crystal	case	method	remark	result
near-interface Si vacancy at nitrided SiO2 on the polar faces of 4H-SiC	3.2 Å into the 4H-SiC from interface 1 (4H-SiC Si face (0001), SiO2 nitrided)	HISS	one site in one model; one charge is only metastable; the same calculation in HSE06 missed its lab check	transition level above valence band of 4H-SiC (-3/-4) 3.72 eV
interstitial C near the interface of Al2O3 on 4H-SiC(0001)	3.6 Å into the 4H-SiC from interface 2, the C face, (000-1), of 4H-SiC against Al2O3, bonded to 1 C + 3 Si at charge +2, bonded to 1 C + 3 Si at charge -2	TASK	one site in one model; includes a wider rearrangement of the stack; not converged with the cell's size; the same calculation in HSE06 missed its lab check	transition level above valence band of 4H-SiC (-1/-2) 1.90 eV